HfSiO4 (space group P321) | DFT (r2SCAN) | mean electron mass 0.66 m_e
lithium aluminum oxide (LiAlO$_2$) (space group P4$_1$2$_1$2, No. 92), biaxial ε$_∥$ = -0.8%, (001) plane | DFT (PBE) | mean electron mass 0.46 m_e
Zn$_4$MgS$_4$Se (space group R3m, No. 160), +2.4% biaxial strain in (0001), no Poisson relaxation | DFT (PBEsol) | mean electron mass 0.15 m_e
Zn3HgSe4 (space group Pm), -1% biaxial strain in the (010) plane | DFT (PBEsol) | mean electron mass 0.06 m_e
magnesium tantalum oxide (MgTa$_2$O$_6$) (space group P4$_2$/mnm, No. 136), +3.6% [001] uniaxial strain, lateral dimensions fixed | DFT (PBEsol) (remark: doubtful: the k-points may have missed a band edge, or a crossing of bands) | mean electron mass 1.25 m_e
B$_2$NP (space group Amm2, No. 38), at a pressure of 1 GPa | GFN1-xTB (tight binding) | mean electron mass 0.57 m_e
rhombohedral BaTiO3 (space group R3m), +1.2% biaxial strain in the (0001) plane | DFT (LDA) | mean electron mass 0.95 m_e; vs lab value: BaTiO3 (P4mm): electron mass 6.5 m_e (n-type)
barium calcium zirconium oxide (BaCaZr$_2$O$_6$) (space group P4/mmm, No. 123) | DFT (PBE) | mean electron mass 0.52 m_e
Te2SiO6 (space group P21/c) | DFT (r2SCAN) | mean electron mass 0.91 m_e
MgGeP2 (space group I-42d) | DFT (PBE) | mean electron mass 0.36 m_e
cesium hafnium tin chloride (Cs$_4$HfSnCl$_{12}$) (space group R$\bar{3}$m, No. 166) | DFT (LDA) | mean electron mass 0.69 m_e
ordered GeS$_{0.25}$Se$_{0.75}$ (space group Pm, No. 6) | rev-vdW-DF2 | mean electron mass 0.24 m_e
sodium lithium niobium oxide (NaLiNb$_2$O$_6$) (space group R3, No. 146), biaxial ε$_∥$ = +2%, (11$\bar{2}$0) plane | DFT (PBEsol) | mean electron mass 1.04 m_e
Ge$_2$SiN$_4$ (space group Pm, No. 6), +2% [010] uniaxial strain | PW91 | mean electron mass 0.34 m_e
half-Heusler CoZrAs | DFT (PBEsol) | mean electron mass 2.40 m_e
magnesium cadmium sulfide (MgCd$_2$S$_3$) (space group P6$_3$mc, No. 186), +2% biaxial strain in (10$\bar{1}$0), no Poisson relaxation | DFT (LDA) | mean electron mass 0.14 m_e
lead zirconium titanium oxide (Pb$_2$ZrTiO$_6$) (space group P4/mmm, No. 123) | RPBE (remark: doubtful) | mean electron mass 0.83 m_e
indium chloride (In$_5$Cl$_9$) (space group R$\bar{3}$c, No. 167), biaxial ε$_∥$ = +1.2%, (0001) plane | LAK | mean electron mass 0.63 m_e
TiO$_2$(B) (space group C2/m, No. 12), +1.2% [001] uniaxial strain | DFT (PBE) | mean electron mass 1.94 m_e; vs lab value: unstrained TiO2 (anatase, I41/amd): electron mass 1 m_e (smallest effective mass, slightly oxygen-deficient)
YPtSb (space group F-43m) | DFT (PBEsol) | mean electron mass 0.05 m_e
Ga6Al2TeSe7 (space group P3m1), +1% biaxial strain in the (10-10) plane, other dimensions held | DFT (LDA) | mean electron mass 0.12 m_e
C$_3$Si$_2$ (space group R3m, No. 160), biaxial ε$_∥$ = +1%, (0001) plane | DFT (r2SCAN) | mean electron mass 0.42 m_e
K4AgAuBi2 (space group C2/m), +1% biaxial strain in the (100) plane | LAK | mean electron mass 0.22 m_e
CsCNS (space group Pnma, No. 62), biaxial ε$_∥$ = -1%, (001) plane | DFT (PBEsol) | mean electron mass 0.92 m_e
La$_4$Si$_3$O$_{12}$ (space group R$\bar{3}$, No. 148) | TPSS (remark: doubtful: the result may have an error that comes from the set-up or the analysis) | mean electron mass 1.39 m_e
Cu$_3$AuOS (space group R3m, No. 160) | DFT (PBE) (remark: doubtful) | mean electron mass 0.70 m_e
θ-Al$_2$O$_3$, +1.5% [010] uniaxial strain | DFT (PBE) | mean electron mass 0.36 m_e
Zn5S4Se (space group I-4m2) | DFT (LDA) | mean electron mass 0.14 m_e
WMoTe4 (space group P-6m2), +4.5% biaxial strain in the (0001) plane | WC (remark: doubtful: the gap is so narrow that the bands may be inverted) | mean electron mass 0.69 m_e
HgZn3S4 (space group P3m1), +1.5% biaxial strain in the (0001) plane, other dimensions held | DFT (PBE) | mean electron mass 0.11 m_e
TiHfSrBaO$_6$ (space group P4/mmm, No. 123) | optB88-vdW | mean electron mass 0.62 m_e
P2TeO8 (space group C2/m) | DFT (r2SCAN) | mean electron mass 0.71 m_e